First-principles data

## Y2Ru4BCP2 (C2/m)
HSE06 results
remark: doubtful: it includes the strain energy of another functional's geometry
enthalpy of mixing ΔH_mix from the Cmcm end members YRu₂CP and YRu₂BP: -1.839 meV/atom